According to DFT-HSE06, an O vacancy near the o-Hf<sub>0.5</sub>Zr<sub>0.5</sub>O<sub>2</sub>(100)/a-Al<sub>2</sub>O<sub>3</sub> interface (a-Al<sub>2</sub>O<sub>3</sub> side, 5.1 Å from interface 1, site with 3 Al nearest neighbors) (remark: one site in one model; a metastable level; this method missed its lab check) has a transition level above valence band of orthorhombic Hf0.5Zr0.5O2 (+1/0) of 4.30 eV, a transition level below conduction band of orthorhombic Hf0.5Zr0.5O2 (+1/0) of 1.27 eV, a transition level above valence band of amorphous Al2O3 (+1/0) of 3.78 eV and a transition level below conduction band of amorphous Al2O3 (+1/0) of 1.66 eV.
According to DFT-r2SCAN, an O vacancy with added 2 H near the interface of orthorhombic Hf0.5Zr0.5O2(100) on amorphous SiO2 (5.9 Å into the orthorhombic Hf0.5Zr0.5O2 from interface 1) (remark: one site in one model; the same calculation in HSE06 missed its lab check) has a transition level above valence band of orthorhombic Hf0.5Zr0.5O2 (+2/0) of 2.60 eV and a transition level above valence band of orthorhombic Hf0.5Zr0.5O2 (0/-1) of 4.07 eV.